Computed values

Crystal & Space group & Method & Result \\
\hline
TiCrN$_{2}$ & Cmcm & r2SCAN & density ρ 5.38 g/cm^3; energy above the lowest-energy combination of other phases 214 meV per atom; cohesive energy 5.63 eV/atom; density of states at the Fermi level 0.16 per eV per atom \\
Sm$_{2}$Hg$_{2}$W$_{3}$O$_{16}$S & P1 & r2SCAN+rVV10 & density ρ 7.48 g/cm^3; energy above the lowest-energy combination of other phases 34 meV per atom \\